{"formula": "3C-SiC", "case": "oxygen–carbon defect pair (O_C–C_Si), 3C polytype, charge +1, spin 1/2, about C3v symmetry, nucleus: C with 3 C at 1.56 Å, part of the defect and with the most spin", "xc": "DD-PBE0 on HSE06 geometries", "isotropic ¹³C hyperfine coupling constant [MHz]": 62.6, "dipolar ¹³C hyperfine coupling constant T (A∥ = a_iso + 2T) [MHz]": 41.0, "site spin magnetisation (Voronoi-cell integration) [electrons]": 0.386}
{"formula": "diffusion of the interstitial N along the (103)[010] symmetric tilt grain boundary in C11b MoSi2", "xc": "RPBE", "remark": "not checked against measurements", "energy of the defect at the boundary minus that of the same defect in bulk MoSi2 [eV]": -1.12}
{"formula": "C_O-H complex near the a-HfO2/a-InGa3Zn2O8 interface", "case": "0.1 Å into the a-HfO2 from interface 1", "xc": "HSE06", "remark": "one site in one model; includes a wider rearrangement of the stack; not checked against measurements", "binding energy with respect to atomic H (positive = exothermic binding), q = 0 → 0 [eV]": 2.77}
{"formula": "the reaction CH3CH2OH* → CH2CH2OH* + H* on Pt(111)", "xc": "RPBE//rev-vdW-DF2", "remark": "not checked against measurements", "surface reaction energy ΔE, each adsorbate in its own cell [eV]": 0.20}
{"formula": "aqueous scission of the silicon–germanium bond in Si(OH)3-GeH3 (a molecular model for SiGe) by HF in the presence of H3O⁺", "case": "extra explicit H2O: 3, etchant: 1 mol/L, preassociated, mechanism: associative", "xc": "r2SCAN-D4/SMD//B3LYP-D4", "remark": "this method missed its lab check; in ωB97M-V/SMD it lies below a neighboring minimum, so is no barrier from that side", "Gibbs free energy of TS3 (2 H transfers) relative to the separated reactants at 25 °C [kJ mol⁻¹]": 50.2}
{"formula": "grain-boundary diffusion of Ga along the Σ11 (113)[1-10] symmetric tilt boundary of fcc Rh", "xc": "PBEsol", "remark": "the same calculation in r2SCAN missed its lab check", "relative energy of substitutional Ga, referenced to the most stable Ga state there [eV]": 0.00, "relative energy of the substitutional Ga–vacancy pair on Rh sites, referenced to the most stable Ga state there [eV]": 1.58, "Ga interstitial(cy) energy relative to the Ga ground-state configuration there [eV]": 2.90}
{"formula": "S solute atom in the [001]-tilt Σ5 (310) symmetric grain boundary of bcc W", "case": "one segregated atom for every 0.79 nm² of boundary", "xc": "r²SCAN", "remark": "only its sign was checked against measurements", "solute-induced change in the work of separation per solute atom in the Rice-Wang model, lowest-energy site on either fracture surface (negative = embrittling) [eV]": -3.20, "Δ(2γ_int), solute at its most stable site on either fracture surface [J/m²]": -0.65}
{"formula": "Ru(CO)3 + HF → RuHF(CO)3 (gas phase, oxidative addition)", "xc": "PW6B95-D3(BJ)//ωB97X-D3(BJ)", "remark": "the same calculation in ωB97M-V missed its lab check on activation energies", "enthalpy of the singlet transition state relative to the separated reactants at 298 K [kJ mol⁻¹]": -9.7}
{"formula": "near-interface Si dangling bond with one Si–Si and two Si–O back bonds in a stack of SiO2 on Si0.75Ge0.25(110) coherently strained to Si", "case": "1.4 Å into the amorphous SiO2 from interface 1, total charge 0, reaction: Si-F + H2O → Si-OH + HF", "xc": "r2SCAN+rVV10", "remark": "one path at one site in one model; an end point may not be fully relaxed; more than one step, with one saddle converged; not checked against measurements", "reverse activation energy [eV]": 0.93}
{"formula": "free-standing (101) slab of polar orthorhombic (Pca21) HfO2 with 8 cation layers", "case": "polar axis [001], Cl-substituted surfaces, 1 O per 36 Å² on each face exchanged for 2 Cl apiece", "xc": "r2SCAN on r2SCAN+rVV10 geometries", "remark": "not checked against measurements; includes the effect of the field from its faces' net charge; the bare film is only metastable; it may have no barrier to the lower form; only metastable", "ΔE per O → 2 Cl exchange vs. the bare slab (HCl in, H2O out, negative if favorable) [eV]": -2.709}
{"formula": "COOH* → CO2* + H* step on a θ-CuAl2(101) slab with mixed Al/Cu termination", "xc": "optB88-vdW//rev-vdW-DF2", "remark": "not checked against measurements", "surface reaction energy ΔE, each adsorbate in its own cell [eV]": -0.40}
{"formula": "wurtzite AlN", "sg": "P63mc", "case": "Pt on Al's site, charge -1, spin 1, about Cs symmetry, nucleus: Al with 4 N at 1.85 to 1.91 Å, 3.03 Å from the atom with the most spin", "xc": "r2SCAN on HSE06 geometries", "²⁷Al quadrupolar coupling constant [MHz]": -4.55, "site spin magnetisation (Voronoi-cell integration) [electrons]": 0.003}
{"formula": "m-ZrO2", "case": "selenium incorporated on the oxygen sublattice (Se_O), O site type: 4 × Zr at mean 2.21 Å, spin polarization 0 μB at q = +4 and 1 μB at q = +3, metastable minimum used for q = +3", "xc": "HISS", "remark": "it has rearranged away from the named sites; one charge is never the lowest (negative U); the host also self-traps holes; such values missed their lab check", "emission FWHM at 0 K for hole capture in charge state +3 [eV]": 0.63}
{"formula": "Pt(CH2CHCH2)2 + SiHCl3 → PtH(CH2CHCH2)2(SiCl3) (gas phase, oxidative addition)", "xc": "ωB97X-D3(BJ)", "entropy of activation at 298 K and 1 bar (singlet pathway, from separated reactants) [J/(mol K)]": -172.8, "zero-point energy of the singlet transition state relative to the separated reactants [kJ mol⁻¹]": 1.8}
{"formula": "ZrSiO4", "sg": "I41/amd", "case": "La on Zr's site next to interstitial H, charge -1, spin 1/2, about C1 symmetry, nucleus: Zr with 8 O at 2.15 to 2.36 Å, with the most spin", "xc": "HSE06", "remark": "hardly checked against measurements for such a metal; this charge is never the stable one; the orbital term is left out, and may be large; the isotropic part lacks core polarization", "⁹¹Zr dipolar hyperfine term T (A∥ = a_iso + 2T) [MHz]": 26.4}
{"formula": "amorphous InGaZnO4", "case": "O atom (bonded to 1 In, 1 Ga and 1 Zn; 3.53 Å from the defect) at an O vacancy holding one H (charge -1; as H on metal; the missing O was bonded to 1 In, 2 Ga and 1 Zn; nearest metals Ga at 1.5 Å, Zn at 1.7 Å, In at 2.4 Å, Ga at 2.5 Å and Ga at 2.9 Å)", "xc": "HSE06 on r2SCAN geometries", "remark": "such values missed their lab check; a learned potential made the glass; it may ionize in a larger cell; metals trap two of the electrons, and in HSE06 such forms are almost never as stable as charge +1", "¹⁷O NMR quadrupolar coupling parameter C_Q [MHz]": 5.78}
{"formula": "A-La2O3", "case": "iron incorporated on the lanthanum sublattice (Fe_La), charge +2, spin 7/2, about Cs symmetry, nucleus: La with 8 O at 2.35 to 2.85 Å, 4.2 Å from the atom with the most spin", "xc": "r2SCAN on HSE06 geometries", "remark": "hardly checked against measurements for such a metal; the isotropic part lacks core polarization", "¹³⁹La Fermi contact hyperfine coupling [MHz]": -3.51, "anisotropic ¹³⁹La hyperfine coupling constant b (A∥ = a + 2b) [MHz]": -0.10}
{"formula": "germanium (space group Fd-3m) with a substitutional vanadium concentration of 1.4×10²¹ atoms/cm³ (3.12 at.%)", "case": "periodic neutral impurities, r2SCAN lattice of the undoped host, spin-orbit coupling neglected, conduction band minimum taken at the L point", "xc": "HSE06 on r2SCAN geometries", "remark": "not checked against measurements", "ΔE on doping, lowest split VBM level (majority spin) [eV]": -0.340, "spectral weight, lowest split VBM level (majority spin) [%]": 74, "ΔE on doping, 2nd-lowest split VBM level (majority spin) [eV]": 1.327, "share of the valence-band-edge spectral weight in its second-lowest split component (majority spin) [%]": 8, "majority-spin doping shift of the third-lowest VBM split level [eV]": 1.902, "majority-spin weight of the third-lowest level split from the VBM [%]": 14}
{"formula": "2H-WS2", "sg": "#194", "case": "tantalum–nitrogen defect pair (Ta_W–N_S), 2H polytype, at the measured lattice, charge 0, atom: Ta with 1 N at 2.03 Å and 5 S at 2.45 to 2.48 Å, part of the defect", "xc": "r²SCAN", "ground-state Bader charge of Ta [e]": 1.86}
{"formula": "NiSi2", "sg": "#225", "case": "Ti_i diffusion", "xc": "r²SCAN", "Bader charge of Ti in the lowest-energy configuration [e]": 1.08, "magnetic moment of Ti in the lowest-energy state [μ_B]": 0, "defect-induced volume change upon relaxation, lowest-energy state [Å³]": 12.9, "shortest Ti-Si distance in the lowest-energy state [Å]": 2.46, "shortest Ti-Ni distance in the lowest-energy state [Å]": 2.79}
{"formula": "oxidation of the In–P bond in the InP cluster model In(OH)2(H2O)-PH2 by H2O2 in aqueous solution", "case": "1 additional explicit water molecule(s), etchant 1 mol/L, stepwise oxidation", "xc": "PBE0-D3(BJ)/SMD//B3LYP-D4", "remark": "this method missed its lab check; includes the metal's uptake of water; the metal may hold too few waters", "G(TS4) − G(separated reactants) for In-P cleavage at 25 °C [kJ mol⁻¹]": -261.8, "product-complex free energy at 25 °C, referenced to the free reactants [kJ mol⁻¹]": -291.9}
{"formula": "ZnTe", "sg": "#216", "case": "silicon incorporated on the tellurium sublattice (Si_Te), using elemental reference phases for the atomic chemical potentials", "xc": "HSE06", "remark": "not checked against measurements", "charge-state +1 formation energy (EF at the VB maximum) [eV]": 3.72}
{"formula": "(101) surface of α-cristobalite SiO2 with 4.9 Q³ silanols/nm²", "case": "band of the C-C stretch of CH3 bonded to C (one mode per cell) at the reacting site after the step O-SiMe3* + ZnEt2 → O-ZnEt* + SiMe3Et (earlier: SiMe3(NMe2) binds at O-H and loses NMe2 as HNMe2), cell area 1.6 nm²", "xc": "r2SCAN+rVV10", "remark": "such values missed their lab check in r2SCAN+rVV10; the product may have lower forms", "harmonic vibrational frequency [1/cm]": 1012, "ω_harm (D in place of H) [1/cm]": 884}
{"formula": "amorphous 5:1:6 indium-gallium-zinc oxide", "case": "Zn atom (bonded to 3 O; to 4 O without the defect; 3.60 Å from the defect) at interstitial H (charge -1; as a hydroxyl; nearest metals Zn at 2.3 Å, In at 2.5 Å, Ga at 2.8 Å, In at 3.0 Å and Zn at 3.2 Å)", "xc": "r²SCAN", "remark": "such values missed their lab check; a learned potential made the glass; it may ionize in a larger cell; metals trap two of the electrons, and in HSE06 such forms are almost never as stable as charge +1; includes a lasting rearrangement of the glass", "⁶⁷Zn NQCC (C_Q) [MHz]": 55.2, "EFG asymmetry parameter η": 0.46}